Calculated properties

## amorphous In-Ga oxide (In:Ga = 3:1), O atom (bonded to 4 In; 2.78 Å from the defect) at interstitial H (charge -1; as H on metal; nearest metals In at 1.8 Å, In at 2.1 Å, In at 3.1 Å, In at 3.5 Å and In at 3.7 Å)
r2SCAN results
remark: not checked against measurements; a learned potential made the glass; usually not the lowest form at this charge; without the cell's charged background, about 0.2 eV higher per unit of positive charge; with the core hole its sign may differ
initial-state O 1s binding-energy shift (relative to its element's mean in the defect-free film): -0.36 eV
initial-state O 1s binding-energy shift (relative to the same atom without the defect): -0.29 eV